Computed values

With r²SCAN with spin–orbit coupling, we obtain for KBa2ReN4 in P21 a valence-band spin-splitting energy of 11 meV, a SOC-induced conduction-band spin splitting of 0.00 meV and a spin-splitting coefficient αCB of 0.06 eV Å. With r²SCAN with spin–orbit coupling, we obtain for In₂S₃ in I4₁md a valence-band spin-splitting energy of 0.00 meV and a SOC-induced conduction-band spin splitting of 0.00 meV. Calculations on Na₃YBi₂Se₆ in C2/m with r²SCAN with spin–orbit coupling yield a valence-band spin-splitting energy of 0.00 meV, a valence-band spin-splitting coefficient α of 0.00 eV Å, a SOC-induced conduction-band spin splitting of 0.00 meV and a spin-splitting coefficient αCB of 0.00 eV Å. Calculations on Fr₂PoBr₂Cl₄ in I4/mmm with r²SCAN with spin–orbit coupling yield a valence-band spin-splitting energy of 0.00 meV, a valence-band spin-splitting coefficient α of 0.00 eV Å, a SOC-induced conduction-band spin splitting of 0.00 meV and a spin-splitting coefficient αCB of 0.00 eV Å.